Ca2SbVO6 (space group I4/m) / PET-OMat-S (machine-learned potential) / lowest zone-centre optic mode frequency (negative when imaginary) -151.5 cm-1
SiTeTi, sheet / r2SCAN / lowest zone-centre optic mode frequency (negative when imaginary) 68.28 cm-1
AlCdGaSe4 (space group I-4) / PBEsol / lowest zone-centre optic mode frequency (negative when imaginary) 63.06 cm-1 / average high-frequency dielectric constant 7.036 / static refractive index n(0) averaged over directions 2.652 / extraordinary minus ordinary refractive index 0.006
HfTa3O8 (space group Cmmm) / SevenNet-l3i5 (machine-learned potential) / lowest zone-centre optic mode frequency (negative when imaginary) -196.2 cm-1